First-principles data

* Rb-Mg-Bi compound RbMgBi [P4/nmm, No. 129]: GGA-PBEsol volume 35.1 Å³ per atom
* beta-tellurium(VI) oxide, +3% strain along [0001], no Poisson relaxation: r²SCAN energy relative to the unstrained cell 8.958 meV/atom, uniaxial stress, positive in tension 8.756 GPa